Computed values

| formula | symmetry | method | result |
|---|---|---|---|
| monoclinic KSi2BS6 | C2, no. 5 | r²SCAN | ρ_calc 2.10 g/cm³; decomposition energy ΔE_d (compound minus competing phases) 113 meV atom⁻¹; cohesive energy per atom 4.16 eV/atom |
| orthorhombic AsCl5 | Pmmn, no. 59 | r2SCAN+D4 | computed band gap E_g 1.6 eV |
| WRuB | Pmma | r²SCAN | computed band gap E_g 0.0 eV |
| hexagonal KLiMoO4 (potassium lithium molybdenum oxide) | P6_3, no. 173 | GGA-PBE | volume per atom 18 Å^3/atom |